DFT results

According to PBEsol, HfW (space group Pm-3m) (+2.4% biaxial strain in the (110) plane) has an average DOS within approximately ±0.2 eV of the Fermi level of 1.588 states/eV per atom, an average Fermi velocity of 4.906 10⁵ m/s, a total energy per atom referenced to zero strain of 15.76 meV per atom and a mean in-plane stress σ∥ (positive = tensile) of 5.167 GPa.
According to r2SCAN, WC-type NbN (+2% uniaxial strain along [1-100]) has an average DOS within approximately ±0.2 eV of the Fermi level of 0.083 states/eV per atom, a total energy per atom referenced to zero strain of 6.700 meV per atom and an applied uniaxial stress (σ > 0 for tension) of 9.859 GPa.
According to PBEsol, WCrB8 (space group C2/m) has an average DOS within approximately ±0.2 eV of the Fermi level of 0.115 states/eV per atom.
At the PBE level, K2BiNbO6 (space group Pmm2) (remark: doubtful) shows an average DOS within approximately ±0.2 eV of the Fermi level of 0.152 states/eV per atom.
According to PBEsol, a sheet of Sn2WCrS8 (+3% biaxial strain in its plane) (remark: doubtful: the average over energy may be far from the value at the Fermi level itself, and can even change the other way) has an average DOS within approximately ±0.2 eV of the Fermi level of 0.390 states/eV per atom.
At the TPSS level, NaCuO2 (space group P4/mmm) shows an average DOS within approximately ±0.2 eV of the Fermi level of 0.811 states/eV per atom and an average Fermi velocity of 2.614 10⁵ m/s.
At the PBEsol level, NaTi2CAs (space group P4mm) (-1.2% uniaxial strain along [100]) (remark: doubtful) shows an average DOS within approximately ±0.2 eV of the Fermi level of 0.448 states/eV per atom.
According to PBEsol, CoAl2 (space group P-3m1) has an average DOS within approximately ±0.2 eV of the Fermi level of 0.604 states/eV per atom, an average Fermi velocity of 4.635 10⁵ m/s, a spin polarisation near the Fermi level of -5.61 %, a Voigt–Reuss–Hill shear modulus of 60.37 GPa, an E_Hill of 155.9 GPa and an elastic modulus C11 of 199.6 GPa.
According to PBEsol, PdNiSi2 (space group Pmn2_1) (on the lattice of PdNiGe2) has an average DOS within approximately ±0.2 eV of the Fermi level of 0.318 states/eV per atom.
At the PBEsol level, Ca2TiRuO6 (space group Pmm2) shows an average DOS within approximately ±0.2 eV of the Fermi level of 0.331 states/eV per atom.
At the PBEsol level, PdIr (space group R-3m) (+1.2% biaxial strain in the (0001) plane) (remark: doubtful: the average over energy may be far from the value at the Fermi level itself, and can even change the other way) shows an average DOS within approximately ±0.2 eV of the Fermi level of 1.221 states/eV per atom.
According to PBEsol, NbMoCSi (space group R3m) (-2.4% biaxial strain in the (11-20) plane) has an average DOS within approximately ±0.2 eV of the Fermi level of 0.801 states/eV per atom, an average Fermi velocity of 3.676 10⁵ m/s, a total energy per atom referenced to zero strain of 13.36 meV per atom and a mean in-plane stress σ∥ (positive = tensile) of -6.891 GPa.
At the optB88-vdW level, PbSnSb2 (space group R3m) shows an average DOS within approximately ±0.2 eV of the Fermi level of 0.524 states/eV per atom and an average Fermi velocity of 9.285 10⁵ m/s.
At the LDA (VWN) level, hcp Y (+0.75% uniaxial strain along [11-20]) shows an average DOS within approximately ±0.2 eV of the Fermi level of 2.014 states/eV per atom and an average Fermi velocity of 2.550 10⁵ m/s.
According to optB88-vdW, SbFeO2S (space group Pmm2) has an average DOS within approximately ±0.2 eV of the Fermi level of 0.389 states/eV per atom, a spin polarisation near the Fermi level of -6.64 % and a maximum atom-resolved spin moment of 2.592 μ_B.
At the LAK level, TiWRuAl2 (space group I4mm) (+2% uniaxial strain along [100], other dimensions held) shows an average DOS within approximately ±0.2 eV of the Fermi level of 0.648 states/eV per atom.
At the LDA level, Co5Cu3 (space group Fmm2) (-1.5% biaxial strain in the (010) plane) shows an average DOS within approximately ±0.2 eV of the Fermi level of 1.026 states/eV per atom, a spin polarisation near the Fermi level of -64.23 % and a maximum atom-resolved spin moment of 1.460 μ_B.
At the optB86b-vdW level, FeCo2Pd (space group P2/m) shows an average DOS within approximately ±0.2 eV of the Fermi level of 0.909 states/eV per atom, an average Fermi velocity of 2.981 10⁵ m/s, a spin polarisation near the Fermi level of -68.75 % and a maximum atom-resolved spin moment of 2.717 μ_B.
According to PBE, IrRh2Al (space group P4/mmm) (on the lattice of IrCo2Al) has an average DOS within approximately ±0.2 eV of the Fermi level of 0.951 states/eV per atom and an average Fermi velocity of 3.799 10⁵ m/s.
At the PBE level, L12 YPt3 shows an average DOS within approximately ±0.2 eV of the Fermi level of 0.690 states/eV per atom and an average Fermi velocity of 3.999 10⁵ m/s.
According to r2SCAN, TaW (space group R-3m) has an average DOS within approximately ±0.2 eV of the Fermi level of 0.985 states/eV per atom and an average Fermi velocity of 5.317 10⁵ m/s.
At the PBEsol level, SrCo2Ge2 (space group I4/mmm) shows an average DOS within approximately ±0.2 eV of the Fermi level of 0.460 states/eV per atom, an intraband plasma frequency ωp (isotropic average) of 3.489 eV, an in-plane Drude plasma frequency of 3.101 eV, an ωp ∥ c of 4.156 eV, a ρ0λ averaged over transport directions of 19.17 10⁻¹⁶ Ω m² and a ρλ figure of merit for basal-plane transport of 21.05 10⁻¹⁶ Ω m².
At the PBEsol level, Ti3MoSi4 (space group Pmmm) (-2.25% biaxial strain in the (010) plane) shows an average DOS within approximately ±0.2 eV of the Fermi level of 0.592 states/eV per atom and a mean in-plane stress σ∥ (positive = tensile) of -7.538 GPa.
According to r2SCAN, ZrN (space group P6_3/mmc) (+0.5% uniaxial strain along [0001]) has an average DOS within approximately ±0.2 eV of the Fermi level of 0.324 states/eV per atom, an average Fermi velocity of 4.910 10⁵ m/s, a total energy per atom referenced to zero strain of 0.465 meV per atom and an applied uniaxial stress (σ > 0 for tension) of 2.396 GPa.
At the PBEsol level, HfZr2NbSi4 (space group Pmmm) shows an average DOS within approximately ±0.2 eV of the Fermi level of 0.496 states/eV per atom.
According to PBEsol, Ag3Zn3CdSn (space group Pmm2) (remark: doubtful: the k-mesh, or the interpolation on it, may be too coarse) has an average DOS within approximately ±0.2 eV of the Fermi level of 0.304 states/eV per atom.
At the LDA level, ω-Ti shows an average DOS within approximately ±0.2 eV of the Fermi level of 1.034 states/eV per atom and an average Fermi velocity of 2.222 10⁵ m/s.
According to PBEsol, LiNbSe3 (space group C2/m) (remark: doubtful) has an average DOS within approximately ±0.2 eV of the Fermi level of 0.176 states/eV per atom.
According to WC, hexagonal close-packed K has an average DOS within approximately ±0.2 eV of the Fermi level of 0.755 states/eV per atom.
At the r2SCAN level, B2 ZrRu (space group Pm-3m) (at 2 GPa) shows an average DOS within approximately ±0.2 eV of the Fermi level of 0.253 states/eV per atom.
According to r2SCAN, CrOsHgZn (space group P4mm) (at 8 GPa) has an average DOS within approximately ±0.2 eV of the Fermi level of 0.711 states/eV per atom, an average Fermi velocity of 3.090 10⁵ m/s, a spin polarisation near the Fermi level of 65.86 % and a maximum atom-resolved spin moment of 3.476 μ_B.
According to vdW-DF-cx, Li4CaZnSn2 (space group R-3m) has an average DOS within approximately ±0.2 eV of the Fermi level of 0.285 states/eV per atom.